| Formula | Symmetry | System | Method | Remark | Result |
|---|---|---|---|---|---|
| Se2Ti | C2/m | niobium replacing titanium (Nb_Ti), 1 out of 12 | r²SCAN+D3(BJ) | - | lattice parameter a 6.112 Å; unit-cell edge length b 3.528 Å; c 6.566 Å; mean dopant-site bond length (CN = 6) 2.581 Å; relative variation of the volume per atom -0.119 % |
| Ga6P5Sb | Cm | neutral P vacancy (site 1 of 3), 36-atom cell | r2SCAN | - | mean outward displacement of first-shell atoms from the defect site -0.005 Å; maximum host-atom displacement Δr_max 0.336 Å |
| Ag4AuPd | C2/m | (1 0 0) surface plane, film thickness 17.0 Å | EAM (force field) | - | E_surf 1.07 J/m2 |
| post-perovskite NaZnF3 | Cmcm | neutral Zn-on-Na antisite, 30-atom cell | AM05+U | - | calculated largest spacing between adjacent energy levels near the Fermi level 4.040 eV; calculated highest occupied to lowest unoccupied eigenvalue gap 0.000 eV |
| PdAu2Zn6 | C2/m | - | PET-MAD-S 1.6 (machine-learned potential) | - | formation energy from the elements -0.27 eV per atom |
| NiAs-type SeTi | - | - | HSE06 | - | mean density of states in a window of roughly ±0.2 eV centred on EF 0.442 states/eV per atom; ⟨vF⟩ 3.199 10⁵ m/s |
| NbBSe | R-3m | neutral B vacancy, 24-atom cell | LAK | - | mean density of states in a window of roughly ±0.4 eV centred on EF 0.270 states/eV per atom |
| AlGa2InS6 | C2/c | neutral indium self-interstitial (In_i), 40-atom supercell, referenced to the pure elements | HSE06 | doubtful: it includes the strain energy of another functional's geometry | formation enthalpy 2.74 eV |
| Fe2Pd8Ag | C2/m | - | HSE06 | - | magnetic moment 0.85 μB per atom |
| LaMoCuAl5 | C2 | - | WC | - | calculated band gap 0.00 eV |
| KInCl3 | R-3 | - | SOGGA | - | elastic constant C13 13.98 GPa; elastic constant C33 20.36 GPa; elastic constant C44 6.75 GPa; VRH Poisson's ratio 0.363 |
| Ca3Ag3AsSb2 | P-62m | (10-10) surface, 19.0 Å film | LDA | doubtful: it includes the strain energy of another functional's geometry | E_surf 0.96 J/m2 |
| GeNi5 | Cmmm | (0 1 0) surface plane, film thickness 15.5 Å | PBEsol | - | mean density of states in a window of roughly ±0.2 eV centred on EF 1.233 states/eV per atom; spin polarisation in the vicinity of the Fermi level -34.91 %; highest spin magnetic moment among all atomic sites 0.263 μ_B |
| Ge2O5Sr | P-1 | neutral vacancy on the strontium sublattice (V_Sr), simulation box of 48 atoms | r2SCAN | - | net spin magnetisation per cell 2 μ_B; highest spin magnetic moment among all atomic sites 0.713 μ_B |
| Ag3Co2Cu | P3m1 | (11-20) surface plane, film thickness 8.1 Å | HSE06 | - | calculated band gap 0.00 eV |
| Sc8Se3S4 | C2/m | P substituting for S (site 3 of 3), 1 in 8 | PBEsol | - | ΔE_sub 0.65 eV |
| rutile O2V | - | (1 1 0) surface plane, film thickness 12.8 Å | HSE06 | - | highest spin magnetic moment among all atomic sites 0.899 μ_B |
| Ge6NbSc9 | P-6 | pair in the close arrangement | HSE06 | doubtful: it includes the strain energy of another functional's geometry | defect–defect interaction energy (negative if attractive) -0.530 eV |
| GeNi4SiSr2 | P-3m1 | neutral antisite silicon on the nickel sublattice (Si_Ni) (next to 3 Ge and 3 Ni), 32-atom supercell, referenced to the pure elements | MS-PBEl | doubtful: it includes the strain energy of another functional's geometry | formation enthalpy 0.23 eV |
| BaMgGe | P213 | neutral Ba vacancy, 24-atom cell, from the pure elements | r2SCAN | - | formation enthalpy 3.58 eV |
| TlFeBr3 | Pnma | (010) surface, 3.8 Å film | PBEsol | - | E_surf 0.04 J/m2 |
| AgCu5 | P4/mmm | (1 1 0) surface plane, film thickness 5.6 Å | HSE06 | - | E_vac − EF 4.45 eV |
| AlOSr3 | Pm-3m | - | MACE-MPA-0 (machine-learned potential) | - | G_VRH 29.12 GPa; modulus of elasticity (Hill average) 69.97 GPa; elastic constant C11 65.57 GPa; elastic constant C12 25.84 GPa; elastic constant C44 37.62 GPa; frequency of the highest optical mode at Γ in the computed cell 207.6 1/cm |
| Hf3N4Sc | Pm-3m | - | N12 | - | mean density of states in a window of roughly ±0.4 eV centred on EF 0.281 states/eV per atom |